- cubic Co2LiSn [Fm-3m], cell parameters taken from Co2FeSn: DFT (r2SCAN) lowest optical phonon at the zone centre (negative if imaginary) 193.9 cm⁻¹
- orthorhombic AgNi2PdSn2 [Cmmm]: hybrid DFT (HSE06) lowest optical phonon at the zone centre (negative if imaginary) 22.27 cm⁻¹
- BaScGaTe4 [P-42m], on the lattice of BaAlGaTe4: DFT (r2SCAN) lowest optical phonon at the zone centre (negative if imaginary) 25.76 cm⁻¹, mean electronic relative permittivity 6.864, long-wavelength refractive index (mean over directions) 2.620, birefringence (extraordinary less ordinary index) 0.268
- monoclinic NiO4Pt [P2/m]: HSE06+D3(BJ) lowest optical phonon at the zone centre (negative if imaginary) 211.3 cm⁻¹
- orthorhombic IrV, -1.5% strain along the [100] axis, no transverse cell relaxation: DFT (r2SCAN) lowest optical phonon at the zone centre (negative if imaginary) 123.8 cm⁻¹
- cubic AsAuSr2 [Fm-3m], cell parameters taken from Ba2AuAs: DFT-LDA lowest optical phonon at the zone centre (negative if imaginary) 42.72 cm⁻¹
- cubic CsK2P [Fm-3m]: PBEsol+D3(BJ)-ATM lowest optical phonon at the zone centre (negative if imaginary) 81.80 cm⁻¹, mean electronic relative permittivity 6.916, long-wavelength refractive index (mean over directions) 2.630, birefringence (extraordinary less ordinary index) 0.000
- Lu2TiO5 [Cmcm]: DFT (PBEsol) lowest optical phonon at the zone centre (negative if imaginary) -95.64 cm⁻¹
- rhombohedral Al5Ga2P4Sb3 [R3m], biaxial ε_∥ = +1.5%, (11-20) plane: DFT (PBEsol) lowest optical phonon at the zone centre (negative if imaginary) 33.50 cm⁻¹
- tetragonal TaW7 [P4/mmm]: hybrid DFT (HSE06) lowest optical phonon at the zone centre (negative if imaginary) 131.9 cm⁻¹
- rhombohedral CdPb4STe4 [R3m]: PET-OMAD-S (machine-learned potential) lowest optical phonon at the zone centre (negative if imaginary) 30.81 cm⁻¹
- LaPdCu2 [R3m]: SevenNet-l3i5 (machine-learned potential) lowest optical phonon at the zone centre (negative if imaginary) 72.22 cm⁻¹